Within hybrid DFT (HSE06), rhombohedral Ga4Al3NAs6 in R3m (keeping the Ga4Al3NP6 lattice) is found to have a calculated electronic band gap of 0.62 eV.

orthorhombic ordered Sn0.125Ge0.125Si0.75 in Pmm2 (+1.5% [010]/[001] shear strain) was studied in hybrid DFT (HSE06), where its calculated electronic band gap equals 0.76 eV.

orthorhombic Sr3SiCl2 in Immm was studied in hybrid DFT (HSE06), where its calculated electronic band gap equals 0.62 eV.

orthorhombic Sc2InN3 in Immm (under an applied pressure of 10 GPa) was studied in DFT (PBEsol) (remark: without LO-TO splitting), where its top zone-centre optical mode equals 581 1/cm.

Within LDA (VWN), cubic MgScAuCu in F-43m (keeping the MgScIrCu lattice) is found to have an electronic density of states near the Fermi level (within about 0.2 eV) of 0.540 states/eV per atom and a Fermi-surface average of vF of 5.994 10⁵ m/s.

tetragonal CaAu2In2 in I4/mmm was studied in PET-OMat-S (machine-learned potential), where its lowest zone-center optical phonon frequency (negative if imaginary) equals 32.38 1/cm.

Within hybrid DFT (HSE06), rhombohedral LiCaSeCl in R3m (remark: doubtful) is found to have a harmonic average of the effective mass of holes over crystal directions of 2.423 m0.

Within LDA (VWN), theta-TaN (+1.5% biaxial strain parallel to (10-10)) is found to have an electronic density of states near the Fermi level (within about 0.2 eV) of 0.034 states/eV per atom.